{"formula": "MgYAu₄Zn₂", "sg": "R3̄m", "case": "Lu-for-Y substitution, substitution level 1/4", "xc": "HSE06", "N(E) within ~0.4 eV of E_F [states/eV per atom]": 0.314}